First-principles data

Within r²SCAN+rVV10, cubic ordered Sc$_{0.75}$Ga$_{0.25}$N (Pm-3m) is found to have a compression modulus of 215 GPa.